Computed values

## KHS in Cmcm, P substituting for S, 1 in 8
PBEsol+D3(BJ) results
total magnetic moment per cell: 1 μ_B
maximum local spin moment: 0.341 μ_B

## Sr<sub>2</sub>ZnTe<sub>2</sub>F<sub>2</sub> in P-4m2, O<sub>F</sub> defect (site 2 of 2), 1 in 8
DFT-PBEsol results
total magnetic moment per cell: 1 μ_B
maximum local spin moment: 0.073 μ_B

## Al<sub>4</sub>PAsSb<sub>2</sub> in R3m, neutral V<sub>Sb</sub> defect (site 1 of 2), 32-atom cell
DFT-r2SCAN results
remark: doubtful
total magnetic moment per cell: 1.002 μ_B

## Y<sub>2</sub>Si<sub>2</sub>O<sub>7</sub> (YPS) in P2<sub>1</sub>/m, W<sub>Y</sub> defect, 1 in 8
DFT-PBEsol results
total magnetic moment per cell: 3 μ_B

## Fe<sub>2</sub>P<sub>2</sub>O<sub>7</sub> (iron(II) diphosphate) in C2/m, Si<sub>P</sub> defect, 1 in 6
HISS results
total magnetic moment per cell: 25 μ_B
maximum local spin moment: 4.016 μ_B

## CsGaH<sub>4</sub> in Pnma, neutral Cs<sub>i</sub> defect, 48-atom cell
DFT (LDA) results
remark: doubtful
total magnetic moment per cell: 0.100 μ_B
maximum local spin moment: 0.002 μ_B

## Al<sub>5</sub>P<sub>3</sub>Sb<sub>2</sub> in Imm2, neutral Al<sub>P</sub> defect (site 2 of 2), 50-atom cell
mBEEF results
remark: doubtful: the moment doesn't fit the electron count, so bands are partly filled on this k-mesh
total magnetic moment per cell: 1.246 μ_B
maximum local spin moment: 0.092 μ_B

## KEuPdO<sub>3</sub> in C2/m, Pb<sub>Eu</sub> defect, 1 in 6
DFT-r2SCAN results
total magnetic moment per cell: 31 μ_B
maximum local spin moment: 6.169 μ_B

## Ag<sub>3</sub>MnP<sub>2</sub>O<sub>8</sub> in P-1, neutral V<sub>Ag</sub> defect (5-fold site), 42-atom cell
DFT-PBEsol results
total magnetic moment per cell: 11 μ_B
maximum local spin moment: 3.313 μ_B

## InSiTe<sub>3</sub> in P-31m, Fe<sub>In</sub> defect, 1 in 6
vdW-DF results
remark: doubtful: the moment doesn't fit the electron count, so bands are partly filled on this k-mesh
total magnetic moment per cell: 3.75 μ_B
maximum local spin moment: 3.183 μ_B

## U<sub>2</sub>PdS<sub>4</sub> in Fdd2, neutral H<sub>i</sub> defect, 28-atom cell
BEEF-vdW results
remark: doubtful: the moment doesn't fit the electron count, so bands are partly filled on this k-mesh
total magnetic moment per cell: 15.96 μ_B
maximum local spin moment: 2.103 μ_B

## Rh7Ni in Fm-3m, neutral Rh vacancy (next to 2 Ni and 10 Rh), 32-atom cell
DFT-HSE06 results
remark: doubtful
total magnetic moment per cell: 9.048 μ_B

## InGaZnO4 in R3m, Mn substituting for Zn, 1 in 4
DFT-PBEsol results
total magnetic moment per cell: 4.906 μ_B
maximum local spin moment: 3.986 μ_B

## L10 iron platinum, Ga<sub>Fe</sub> defect, 1 in 16
DFT-r2SCAN results
remark: doubtful
total magnetic moment per cell: 53.67 μ_B

## β-V2O5 in P21/m, Br substituting for O (site 5 of 5), 1 in 20
DFT (LDA) results
remark: doubtful
total magnetic moment per cell: 0.183 μ_B
maximum local spin moment: 0.144 μ_B

## In<sub>5</sub>Ga<sub>3</sub>Se<sub>4</sub>S<sub>4</sub> in P3m1, neutral V<sub>Ga</sub> defect (site 2 of 3), 48-atom cell
r²SCAN+D3(BJ) results
remark: doubtful: the moment doesn't fit the electron count, so bands are partly filled on this k-mesh
total magnetic moment per cell: 0.877 μ_B
maximum local spin moment: 0.083 μ_B